Calculated properties

- α-cristobalite SiO2(101) with 4.9 single silanols per nm², band of the Si-O stretch of OH bonded to Si (mixed with the bend of OH bonded to Si; motion of the slab's own bonds; 5 modes per cell) at the reacting site before the step Zn-O-H* + HfCl4 → Zn-O-HfCl3* + HCl (earlier: ZnMe2 binds at O-H and loses Me as CH4, then H2O replaces the grafted group's Me with OH, releasing CH4), 1.6 nm² cell: rev-vdW-DF2 average length of the stretching bonds 1.638 Å